First-principles data

TeCrO₆ (Pm)
functional: PBE+D3(BJ)
remark: doubtful
electron band mass: 0.95 m_0

Sn₂Si₂Ge₃C (Cm), -1.5% (100) biaxial strain
functional: GGA-PBE
mean density of states in a window of roughly ±0.2 eV centred on E_F: 0.199 states/eV per atom
energy relative to the unstrained structure: 4.595 meV/atom
average in-plane normal stress (+ tensile, − compressive): -2.269 GPa

Bi₂FeNiO₆ (R3)
functional: GGA-PBEsol
a: 5.455 Å
cell length c: 13.17 Å
ρ: 9.226 g/cm3
⟨d_NN⟩: 2.005 Å
minimum distance from Ni to its nearest neighbors: 1.981 Å
distance from Ni to its farthest first-shell neighbor: 2.054 Å

WGeO₄ (P2₁3)
functional: r²SCAN+rVV10
relative total energy (Pnna phase taken as zero): 75.24 meV/atom

SnZnO2 (Pm)
functional: PBE+D3(BJ)
remark: doubtful: the gap is so narrow that the bands may be inverted
electron band mass: 0.34 m_0

ordered Ga₀.₂Al₀.₈As (Cm), ε_[001] = -3%, uniaxial
functional: r²SCAN
remark: doubtful
electron band mass: 0.32 m_0

ordered Zr₀.₇₅Hf₀.₂₅O₂ (P-4m2)
functional: GGA-PBEsol
a: 3.578 Å
cell length c: 10.33 Å
ρ: 7.285 g/cm3
⟨d_NN⟩: 2.072 Å

cubic perovskite BaTiO₃, +1.8% [001]/[110] shear strain
functional: HSE
calculated energy gap: 3.14 eV
experiment: unstrained BaTiO3 (Pm-3m): band gap 3.41 eV (thermal gap from high-temperature equilibrium conductivity (above 600 C), conductivity minimum vs PO2)

TaGe₂ (P6₂22), -4.5% (10-10) biaxial strain
functional: GGA-PBE
mean density of states in a window of roughly ±0.2 eV centred on E_F: 0.333 states/eV per atom
energy relative to the unstrained structure: 86.90 meV/atom
average in-plane normal stress (+ tensile, − compressive): -19.93 GPa

HfSi3C4 (P3m1), at 6 GPa
functional: GGA-PBE
a: 3.177 Å
cell length c: 10.56 Å
ρ: 5.592 g/cm3
⟨d_NN⟩: 1.911 Å
minimum distance from C to its nearest neighbors: 1.845 Å
distance from C to its farthest first-shell neighbor: 2.060 Å

Ba₂Bi₂O₂Se₃ (C2/m), ε_[010] = -0.75%, uniaxial
functional: PET-MAD-S 1.6 (machine-learned potential)
energy relative to the unstrained structure: 0.300 meV/atom
σ_uniaxial (tensile > 0): -0.482 GPa

dolomite-type MgB₂SnO₆
functional: LAK
formation energy: -2.60 eV per atom

La3YO6 (Pm)
functional: vdW-DF
calculated min. direct gap: 4.099 eV

ordered Hf₀.₅Zr₀.₅N (P-6m2), +1.5% (11-20) biaxial strain
functional: GGA-PBE
a: 3.201 Å
cell length c: 5.551 Å
ρ: 10.15 g/cm3
⟨d_NN⟩: 2.284 Å
minimum distance from Zr to its nearest neighbors: 2.307 Å
distance from Zr to its farthest first-shell neighbor: 2.339 Å

HgZnSeTe (R3m), +2% uniaxial strain along [11-20], other dimensions held
functional: GGA-PBE
lowest Γ-point phonon frequency excluding acoustic modes (imaginary reported as negative): 30.01 cm-1

SrZnOsO₄ (I4mm), 6 GPa
functional: GGA-PBEsol
dilatation ΔV/V: -3.678 %